Cd on C's site in C (space group Fd-3m) (charge +1, 3 unpaired electrons, no free-carrier scattering) was studied in r²SCAN + T-matrix and Boltzmann transport (remark: this method missed its lab check on dopants that give free carriers; leaves out scattering by the defect's spin or reorientation; rough, as it's largely extrapolated to long waves), where its κL at 300 K with 1 × 10²¹ defects/cm³ equals 113 W/mK. Within BEEF-vdW on rev-vdW-DF2 geometries, an ordered monolayer of the phosphonic acid C12H27O3P (R-PO(OH)2 → RPO3H* + ½ H2, R = dodecyl) on pristine (111) facet of Ir (5.24 × 10¹⁴ molecules/cm², 1 per cell) (remark: this kind of calculation missed its lab check; such changes were mostly too negative) is found to have a coating-induced work function change of -2.60 eV.